1. wurtzite-type GaN with lithium substituted on 2.08% and titanium on 4.17% of the cation sites, fully relaxed, single Ga<sub>45</sub>Ti<sub>2</sub>LiN<sub>48</sub> SQS, single domain: HSE (remark: not checked against measurements) elastic stiffness constant C<sub>11</sub> 351 GPa, elastic stiffness constant C<sub>12</sub> 132 GPa, elastic stiffness constant C<sub>13</sub> 99 GPa, elastic stiffness constant C<sub>33</sub> 373 GPa, elastic stiffness constant C<sub>44</sub> 95 GPa
2. cubic scandium oxide in Ia-3, Al<sub>Sc</sub>, Wyckoff site 8a, coordination number 6 with O ligands, mean distance 2.12 Å, each chemical potential equal to the energy per atom of the pure element: HSE (remark: a hybrid suits this metal reservoir poorly; not checked against measurements) formation energy for E<sub>F</sub> in the middle of the band gap 2.17 eV, most stable charge state with the Fermi level at midgap 0.00 e, formation energy E<sub>f</sub> of the defect with charge +2 for a Fermi level at the top of the valence band 1.13 eV, formation energy E<sub>f</sub> of the defect with charge 0 for a Fermi level at the top of the valence band 2.17 eV